First-principles data

DFT-r2SCAN predicts that a neutral Si vacancy (V$_{Si}$) (next to 3 Zn) in lanthanum copper zinc silicide La$_{2}$CuZnSi$_{2}$ (space group P$\bar{6}$m2) (simulation box of 24 atoms) has an average outward breathing displacement of the defect's nearest neighbours of 0.034 Å and a largest atomic shift in the host crystal of 0.046 Å.
DFT-r2SCAN predicts that a neutral Rh-on-Y antisite (Rh$_{Y}$) in yttrium rhodium silicide Y$_{2}$Rh$_{3}$Si (space group P6$_{3}$/mmc) (simulation box of 36 atoms) has an average outward breathing displacement of the defect's nearest neighbours of -0.053 Å and a largest atomic shift in the host crystal of 0.371 Å.
DFT-r2SCAN predicts that a neutral C vacancy (Vac$_{C}$) (next to 2 Ti, 3 V and 1 Zr) in zirconium titanium vanadium carbide ZrTi$_{2}$V$_{3}$C$_{6}$ (space group P$\bar{1}$) (simulation box of 24 atoms) has an average outward breathing displacement of the defect's nearest neighbours of 0.096 Å and a largest atomic shift in the host crystal of 0.159 Å.
DFT-r2SCAN predicts that a neutral Sb-on-Ga antisite (Sb$_{Ga}$) in hafnium gallium antimonide Hf$_{5}$Ga$_{2}$Sb (space group Fmmm) (simulation box of 32 atoms) has an average outward breathing displacement of the defect's nearest neighbours of 0.070 Å and a largest atomic shift in the host crystal of 0.136 Å.
DFT-r2SCAN gives a neutral Ti vacancy (V$_{Ti}$) in TiTaW$_{2}$ intermetallic (space group P4mm) (simulation box of 32 atoms) an average outward breathing displacement of the defect's nearest neighbours of -0.036 Å and a largest atomic shift in the host crystal of 0.153 Å.
DFT-r2SCAN predicts that a neutral P vacancy (V$_{P}$) in LaCo$_{2}$BP (space group I4mm) (simulation box of 25 atoms) has an average outward breathing displacement of the defect's nearest neighbours of 0.004 Å and a largest atomic shift in the host crystal of 0.066 Å.
DFT-r2SCAN predicts that a neutral Cd vacancy (V$_{Cd}$) in CdHg$_{3}$Se$_{2}$Te$_{2}$ (space group R3m) (simulation box of 32 atoms) has an average outward breathing displacement of the defect's nearest neighbours of -0.167 Å and a largest atomic shift in the host crystal of 0.348 Å.
DFT-r2SCAN gives a neutral Au vacancy (V$_{Au}$) (next to 8 Au, 4 Hf and 2 Zr) in ordered Hf$_{0.5}$Zr$_{0.5}$Au (space group P4mm) (simulation box of 32 atoms) an average outward breathing displacement of the defect's nearest neighbours of -0.030 Å and a largest atomic shift in the host crystal of 0.048 Å.